* KBiCd$_2$F$_8$ in Pmmm, no. 47: r²SCAN shifted to the HSE06 gap photon energy hν at the 1 per micron onset of direct absorption 5.86 eV, calculated optical absorption onset relative to E$_g$ 0.30 eV, photon energy hν at the 10 per micron onset of direct absorption 6.17 eV, direct absorption coefficient at 589 nm 0.00 per μm, η$_{max}$ of an ideal 0.5 μm thick solar cell (direct transitions only) 0.0 %
* Hf$_5$ZrCo$_6$ in Immm, no. 71: r2SCAN meta-GGA absolute local spin moment on Hf including SOC 0.19 μB, absolute local spin moment on Zr including SOC 0.20 μB, absolute local spin moment on Co including SOC 1.45 μB, total spin moment M$_{spin}$ with spin–orbit coupling (SOC) 5.81 μB per formula unit
* In2Se2S in C2/m: r²SCAN+rVV10 elastic tensor component C$_{46}$ 0.6 GPa
* BaTiNb$_2$O$_8$ in C2/m, no. 12: r2SCAN meta-GGA shear modulus G 27.2 GPa, E 67.7 GPa, Poisson's coefficient ν 0.25, D$_{calc}$ 4.16 g/cm³, bulk modulus (K) 33.5 GPa, universal anisotropic index 2.1
* Na$_2$ZnPt$_2$O$_6$ in C2/m, no. 12: r2SCAN meta-GGA EFG V$_{zz}$ (Na) -0.59 ×10²¹ V/m², Na-site field-gradient asymmetry parameter 0.04, abs(C$_Q$) for Na 1.48 MHz, Na NQR frequency ν$_{NQR}$ (highest line) 0.739 MHz, EFG V$_{zz}$ (Zn) 4.59 ×10²¹ V/m², Zn-site field-gradient asymmetry parameter 0.69
* Co$_4$NiPt in P6/mmm, no. 191: r2SCAN meta-GGA atomic volume 11.8 Å³ per atom
* Mn$_2$RhPt in P4/mmm, no. 123: r2SCAN meta-GGA net magnetic moment μ 0.00 μB/atom
* LaPdGa$_2$ in R-3m, no. 166: r2SCAN meta-GGA imaginary part of the interband dielectric function at 0.5 eV 81, imaginary part of the interband dielectric function at 0.75 eV 54, imaginary part of the interband dielectric function at 1 eV 33, imaginary part of the interband dielectric function at 1.25 eV 19, imaginary part of the interband dielectric function at 1.5 eV 14, imaginary part of the interband dielectric function at 2 eV 8.1